Calculated properties

formula & space group & theory & ε$_{2}$ at 0.5 eV excluding the intraband (Drude) term & ε$_{2}$ at 0.75 eV excluding the intraband (Drude) term & ε$_{2}$ at 1 eV excluding the intraband (Drude) term & ε$_{2}$ at 1.25 eV excluding the intraband (Drude) term & ε$_{2}$ at 1.5 eV excluding the intraband (Drude) term & ε$_{2}$ at 2 eV excluding the intraband (Drude) term \\
\hline
TiTa2B2 & P4/mbm & DFT (r2SCAN) & 63 & 38 & 23 & 18 & 16 & 22 \\
VMo$_{4}$ & R-3m, no. 166 & DFT (r2SCAN) & 50 & 27 & 35 & 39 & 35 & 29 \\